Computed values

Q: What does rev-vdW-DF2 give for CCHC* on N-precovered Rh(111), 4.0 N nm⁻² (A = 1.01 nm²)?
A: The minimum adsorbate–surface C–Rh distance is 1.94 angstrom, the longest C–C bond in the adsorbed species is 1.45 angstrom and the intra-adsorbate C–H bond length is 1.09 angstrom.